Simulation summary

| formula | symmetry | case | method | remark | formation energy E_f [eV] |
|---|---|---|---|---|---|
| MnFe2ZnN | No. 123 | Fe_Zn (q = 0) defect, 30-atom simulation cell, with respect to the elemental phases | DFT (PBEsol) | - | 0.91 |
| Pt4SSe5Te2 | P1 | neutral Pt-on-Se antisite (site 3 of 5), 24-atom cell, from the pure elements | r2SCAN meta-GGA | doubtful: it includes the strain energy of another functional's geometry | 0.94 |
| SrMgCu2 | No. 194 | V_Sr (q = 0) defect, 32-atom simulation cell, with respect to the elemental phases | rev-vdW-DF2 | doubtful: it includes the strain energy of another functional's geometry | 2.65 |
| Ti4N | No. 65 | V_Ti (q = 0) defect (14-fold site), 30-atom cell, Ti-rich growth conditions | r²SCAN+rVV10 | - | 3.49 |